Q: What does HSE06 on r²SCAN geometries give for a Zn atom (bonded to 4 O; 3.86 Å from the defect) at an O vacancy holding one H (charge -1; as H on metal; the missing O was bonded to 4 Zn; nearest metals Zn at 1.9 Å, Zn at 1.9 Å, Zn at 2.0 Å, Zn at 2.5 Å and In at 3.0 Å) in amorphous In-Zn oxide (In:Zn = 1:5) (remark: such values missed their lab check; a learned potential made the glass; it may ionize in a larger cell; metals trap two of the electrons, and in HSE06 such forms are almost never as stable as charge +1)?
A: The nuclear quadrupole coupling constant C_Q of ⁶⁷Zn is 35.1 MHz.

Task: estimate the HSE06 on r²SCAN geometries result for a Zn atom (bonded to 4 O; 3.12 Å from the defect) at interstitial H (charge +1; as a hydroxyl; nearest metals Zn at 2.3 Å, Zn at 2.5 Å, Ga at 2.6 Å, Zn at 2.8 Å and Ga at 2.9 Å) in amorphous Ga-Zn oxide (Ga:Zn = 1:2) (remark: such values missed their lab check; a learned potential made the glass; includes a lasting rearrangement of the glass).
Answer: nuclear quadrupole coupling constant C_Q of ⁶⁷Zn 26.1 MHz